At the DFT (r2SCAN) level, the B20 CoSi(001) / 7 atomic planes of N-terminated rock-salt TaN(111) / B20 CoSi(001) junction (stack listed bottom to top, 5:12:5 surface unit cells, maximum strain 2.7%, twist between close-packed rows of successive crystals 7° then 7°) (remark: an idealized interface; a layer is distorted or partly rebuilt; a lower structure may exist) shows a net Bader charge per area of the lower CoSi of 5.3 e/nm², a net Bader charge per area of the TaN of -6.8 e/nm² and a net Bader charge per area of the upper CoSi of 1.5 e/nm².